First-principles data

Al0.6Mg0.19Si0.15Ti0.06Ox glass; DFT-HSE06 (remark: a learned potential made the glass); computed band gap Eg including band-tail states: 4.56 eV
Te0.42Sb0.26Si0.18Se0.14 glass; r²SCAN with HSE06's shift (remark: a learned potential made the glass); refractive index (1550 nm): 3.518
Ca0.52Zr0.21Pd0.18Ti0.09 glass; DFT-r2SCAN (remark: a learned potential made the glass); density ρ: 3.509 g/cm^3; average CN: 11.9; mean bond length: 3.439 Å; ΔEf: -0.128 eV atom⁻¹
Zn0.51Si0.29W0.2Ox glass; r²SCAN with HSE06's shift (remark: a learned potential made the glass); computed Eg (Tauc): 4.20 eV; refractive index (633 nm): 1.787
amorphous Si70Li30 oxide; r²SCAN+rVV10 (remark: a learned potential made the glass); density ρ: 2.326 g/cm^3; Young's modulus: 64.4 GPa; average cation CN: 3.90; mean bond length: 1.730 Å; ΔEf: -2.87 eV atom⁻¹
Hf0.5Ti0.33W0.17Ox glass; r²SCAN+rVV10 (remark: a learned potential made the glass); density ρ: 7.013 g/cm^3; Young's modulus: 107 GPa; average cation CN: 5.94; mean bond length: 2.016 Å; ΔEf: -3.26 eV atom⁻¹
Co0.67B0.12Fe0.11Y0.1 glass; DFT-r2SCAN (remark: a learned potential made the glass); density ρ: 7.611 g/cm^3; average CN: 12.0; mean bond length: 2.559 Å; ΔEf: 0.0125 eV atom⁻¹
Hf0.57Lu0.43Ox glass; DFT-r2SCAN (remark: a learned potential made the glass); static dielectric constant ε0: 18.2